Computed values

P3N3Cl3F3 in Cmc21; r2SCAN+rVV10; electron density-of-states effective mass 0.95 m_e; effective density of states for electrons at T = 300 K 2.3e+19 per cm³; gap to the next-higher conduction band 0.18 eV; effective mass of holes 17 m_e; m$_h$* (DOS) 10 m_e; effective DOS N$_v$ (T = 300 K) 8.2e+20 per cm³
La2HAsO in I-4m2; DFT-r2SCAN; electron density-of-states effective mass 0.54 m_e; effective density of states for electrons at T = 300 K 1e+19 per cm³; gap to the next-higher conduction band 1.31 eV; effective mass of holes 0.77 m_e; m$_h$* (DOS) 2.6 m_e; effective DOS N$_v$ (T = 300 K) 1e+20 per cm³
2H-CrS$_2$ in P6$_3$/mmc; r2SCAN+rVV10; electron density-of-states effective mass 11 m_e; effective density of states for electrons at T = 300 K 8.9e+20 per cm³; energy offset of the next same-spin conduction band 0.00 eV; effective mass of holes 5.6 m_e; m$_h$* (DOS) 8.9 m_e; effective DOS N$_v$ (T = 300 K) 6.7e+20 per cm³
LiTa$_3$O$_8$ in C2/c; DFT-r2SCAN; electron density-of-states effective mass 2.3 m_e; effective density of states for electrons at T = 300 K 8.9e+19 per cm³; gap to the next-higher conduction band 0.14 eV; effective mass of holes 2.4 m_e; m$_h$* (DOS) 3.5 m_e; effective DOS N$_v$ (T = 300 K) 1.6e+20 per cm³
YMnInBr$_6$ in P$\bar{3}$1c; r2SCAN+U+rVV10; electron density-of-states effective mass 5.1 m_e; effective density of states for electrons at T = 300 K 2.9e+20 per cm³; energy offset of the next same-spin conduction band 0.00 eV; effective mass of holes 1.0 m_e; m$_h$* (DOS) 1.1 m_e; effective DOS N$_v$ (T = 300 K) 3e+19 per cm³
CuTa$_2$O$_6$ in Pmmm; DFT-r2SCAN; electron density-of-states effective mass 1.5 m_e; effective density of states for electrons at T = 300 K 4.4e+19 per cm³; energy offset of the next same-spin conduction band 0.24 eV; energy offset to the CBM of the other spin channel 0.08 eV; effective mass of holes 3.4 m_e; m$_h$* (DOS) 1.9 m_e
BaLaAlTe4 in P21/m; r2SCAN+rVV10; electron density-of-states effective mass 0.51 m_e; effective density of states for electrons at T = 300 K 9e+18 per cm³; gap to the next-higher conduction band 0.81 eV; effective mass of holes 0.48 m_e; m$_h$* (DOS) 0.80 m_e; effective DOS N$_v$ (T = 300 K) 1.8e+19 per cm³
Cu2MgF6 in Pnnm; DFT-r2SCAN; electron density-of-states effective mass 41 m_e; effective density of states for electrons at T = 300 K 6.5e+21 per cm³; energy offset of the next same-spin conduction band 0.00 eV; effective mass of holes 12 m_e; m$_h$* (DOS) 12 m_e; effective DOS N$_v$ (T = 300 K) 1e+21 per cm³
Tl$_2$ZnCoF$_6$ in Fm$\bar{3}$m; r2SCAN+U; electron density-of-states effective mass 20 m_e; effective density of states for electrons at T = 300 K 2.2e+21 per cm³; energy offset of the next same-spin conduction band 0.02 eV; effective mass of holes 9.0 m_e; m$_h$* (DOS) 8.3 m_e; effective DOS N$_v$ (T = 300 K) 6e+20 per cm³
Nd$_2$Co(SO$_4$)$_2$(TeO$_3$)$_2$ in P$\bar{1}$; r2SCAN+U; electron density-of-states effective mass 8.1 m_e; effective density of states for electrons at T = 300 K 5.7e+20 per cm³; energy offset of the next same-spin conduction band 0.34 eV; energy offset to the CBM of the other spin channel 0.41 eV; effective mass of holes 14 m_e; m$_h$* (DOS) 7.3 m_e
Ca$_2$Bi in I4/mmm; r2SCAN+rVV10; electron density-of-states effective mass 1.3 m_e; effective density of states for electrons at T = 300 K 3.8e+19 per cm³; gap to the next-higher conduction band 0.30 eV; effective mass of holes 1.4 m_e; m$_h$* (DOS) 3.0 m_e; effective DOS N$_v$ (T = 300 K) 1.3e+20 per cm³
BaUS$_3$ in Imma; r2SCAN+rVV10; electron density-of-states effective mass 1.6 m_e; effective density of states for electrons at T = 300 K 5.1e+19 per cm³; energy offset of the next same-spin conduction band 0.20 eV; energy offset to the CBM of the other spin channel 0.92 eV; effective mass of holes 3.4 m_e; m$_h$* (DOS) 3.9 m_e
KYCl$_4$ in P2/c; r2SCAN+rVV10; electron density-of-states effective mass 5.1 m_e; effective density of states for electrons at T = 300 K 2.9e+20 per cm³; gap to the next-higher conduction band 0.07 eV; effective mass of holes 3.5 m_e; m$_h$* (DOS) 3.2 m_e; effective DOS N$_v$ (T = 300 K) 1.5e+20 per cm³
C$_{11}$H$_{12}$ClN$_3$O in P$\bar{1}$; r2SCAN+rVV10; electron density-of-states effective mass 4.0 m_e; effective density of states for electrons at T = 300 K 2e+20 per cm³; gap to the next-higher conduction band 0.32 eV; effective mass of holes 11 m_e; m$_h$* (DOS) 11 m_e; effective DOS N$_v$ (T = 300 K) 9e+20 per cm³
CsRbGeBr4 in I4mm; r2SCAN+rVV10; electron density-of-states effective mass 0.91 m_e; effective density of states for electrons at T = 300 K 2.2e+19 per cm³; gap to the next-higher conduction band 0.00 eV; effective mass of holes 0.16 m_e; m$_h$* (DOS) 0.61 m_e; effective DOS N$_v$ (T = 300 K) 1.2e+19 per cm³
SrSn(AsO$_4$)$_2$ in P$\bar{3}$; DFT-r2SCAN; electron density-of-states effective mass 0.44 m_e; effective density of states for electrons at T = 300 K 7.4e+18 per cm³; gap to the next-higher conduction band 2.31 eV; effective mass of holes 4.6 m_e; m$_h$* (DOS) 7.0 m_e; effective DOS N$_v$ (T = 300 K) 4.6e+20 per cm³
C5H5BrN2 in P21/c; r2SCAN+rVV10; electron density-of-states effective mass 9.1 m_e; effective density of states for electrons at T = 300 K 6.9e+20 per cm³; gap to the next-higher conduction band 0.00 eV; effective mass of holes 24 m_e; m$_h$* (DOS) 15 m_e; effective DOS N$_v$ (T = 300 K) 1.5e+21 per cm³
C$_{13}$H$_{11}$ClO$_3$S in P$\bar{1}$; r2SCAN+rVV10; electron density-of-states effective mass 8.2 m_e; effective density of states for electrons at T = 300 K 5.9e+20 per cm³; gap to the next-higher conduction band 0.05 eV; effective mass of holes 4.8 m_e; m$_h$* (DOS) 7.3 m_e; effective DOS N$_v$ (T = 300 K) 5e+20 per cm³
LiNiIrF$_6$ in P4$_2$nm; r2SCAN+U; electron density-of-states effective mass 15 m_e; effective density of states for electrons at T = 300 K 1.5e+21 per cm³; energy offset of the next same-spin conduction band 0.00 eV; effective mass of holes 16 m_e; m$_h$* (DOS) 10 m_e; effective DOS N$_v$ (T = 300 K) 8.3e+20 per cm³
Sr$_4$Ru$_2$O$_9$ in P321; DFT-r2SCAN; electron density-of-states effective mass 13 m_e; effective density of states for electrons at T = 300 K 1.2e+21 per cm³; energy offset of the next same-spin conduction band 0.00 eV; effective mass of holes 42 m_e; m$_h$* (DOS) 20 m_e; effective DOS N$_v$ (T = 300 K) 2.2e+21 per cm³
Rb$_2$UO$_2$F$_4$ in C2/m; DFT-r2SCAN; electron density-of-states effective mass 34 m_e; effective density of states for electrons at T = 300 K 5.1e+21 per cm³; gap to the next-higher conduction band 0.31 eV; effective mass of holes 22 m_e; m$_h$* (DOS) 15 m_e; effective DOS N$_v$ (T = 300 K) 1.5e+21 per cm³
BaAg2GeTe3S in P1; r2SCAN+rVV10; electron density-of-states effective mass 0.50 m_e; effective density of states for electrons at T = 300 K 8.9e+18 per cm³; gap to the next-higher conduction band 2.05 eV; effective mass of holes 0.55 m_e; m$_h$* (DOS) 0.77 m_e; effective DOS N$_v$ (T = 300 K) 1.7e+19 per cm³
Cs2UNp2S6 in C2/m; r2SCAN+rVV10; electron density-of-states effective mass 2.3 m_e; effective density of states for electrons at T = 300 K 8.6e+19 per cm³; energy offset of the next same-spin conduction band 0.41 eV; energy offset to the CBM of the other spin channel 1.03 eV; effective mass of holes 1.6 m_e; m$_h$* (DOS) 1.6 m_e
ordered Cs$_{0.75}$Na$_{0.25}$Si in Cmcm; DFT-r2SCAN; electron density-of-states effective mass 0.46 m_e; effective density of states for electrons at T = 300 K 7.7e+18 per cm³; gap to the next-higher conduction band 0.55 eV; effective mass of holes 2.9 m_e; m$_h$* (DOS) 7.4 m_e; effective DOS N$_v$ (T = 300 K) 5e+20 per cm³
Li$_3$DyHo$_2$Te$_6$ in C2/m; r2SCAN+rVV10; electron density-of-states effective mass 1.1 m_e; effective density of states for electrons at T = 300 K 2.8e+19 per cm³; gap to the next-higher conduction band 0.40 eV; effective mass of holes 0.59 m_e; m$_h$* (DOS) 1.8 m_e; effective DOS N$_v$ (T = 300 K) 6e+19 per cm³
SrCuCmSe$_3$ in Cmcm; r2SCAN+rVV10; electron density-of-states effective mass 0.78 m_e; effective density of states for electrons at T = 300 K 1.7e+19 per cm³; energy offset of the next same-spin conduction band 0.30 eV; effective mass of holes 1.2 m_e; m$_h$* (DOS) 1.6 m_e; effective DOS N$_v$ (T = 300 K) 5.3e+19 per cm³
RbNa$_2$NpCl$_6$ in R3; r2SCAN+rVV10; electron density-of-states effective mass 23 m_e; effective density of states for electrons at T = 300 K 2.8e+21 per cm³; energy offset of the next same-spin conduction band 0.11 eV; energy offset to the CBM of the other spin channel 0.78 eV; m$_h$* (DOS) 22 m_e; effective DOS N$_v$ (T = 300 K) 2.6e+21 per cm³
AgScO$_2$ in P6$_3$/mmc; DFT-r2SCAN; electron density-of-states effective mass 0.79 m_e; effective density of states for electrons at T = 300 K 1.8e+19 per cm³; gap to the next-higher conduction band 1.22 eV; effective mass of holes 2.0 m_e; m$_h$* (DOS) 7.0 m_e; effective DOS N$_v$ (T = 300 K) 4.7e+20 per cm³
ordered K$_{0.5}$Na$_{1.5}$SeO$_3$ in P$\bar{3}$; DFT-r2SCAN; electron density-of-states effective mass 2.0 m_e; effective density of states for electrons at T = 300 K 7.2e+19 per cm³; gap to the next-higher conduction band 0.68 eV; effective mass of holes 5.3 m_e; m$_h$* (DOS) 4.8 m_e; effective DOS N$_v$ (T = 300 K) 2.7e+20 per cm³
RbNdSe$_2$ in R$\bar{3}$m; r2SCAN+rVV10; electron density-of-states effective mass 1.3 m_e; effective density of states for electrons at T = 300 K 3.8e+19 per cm³; gap to the next-higher conduction band 2.27 eV; effective mass of holes 0.75 m_e; m$_h$* (DOS) 1.5 m_e; effective DOS N$_v$ (T = 300 K) 4.4e+19 per cm³
Ba2YAg5Se6 in C2/m; r2SCAN+rVV10; electron density-of-states effective mass 0.73 m_e; effective density of states for electrons at T = 300 K 1.6e+19 per cm³; gap to the next-higher conduction band 0.52 eV; effective mass of holes 0.73 m_e; m$_h$* (DOS) 0.83 m_e; effective DOS N$_v$ (T = 300 K) 1.9e+19 per cm³
monoclinic Sr2HoMoO6 in P2_1/c; r2SCAN+U; electron density-of-states effective mass 1.7 m_e; effective density of states for electrons at T = 300 K 5.5e+19 per cm³; energy offset of the next same-spin conduction band 0.00 eV; energy offset to the CBM of the other spin channel 0.51 eV; effective mass of holes 4.9 m_e; m$_h$* (DOS) 4.4 m_e